Crystal & Symmetry & Method & Remark & top zone-centre optical mode [cm⁻¹] \\
\hline
BaMg4Ga2Sn & P4/mmm & PET-OMAD-S (machine-learned potential) & without LO-TO splitting & 228 \\
CaCu4Bi2 & R-3m & r2SCAN & without LO-TO splitting & 168 \\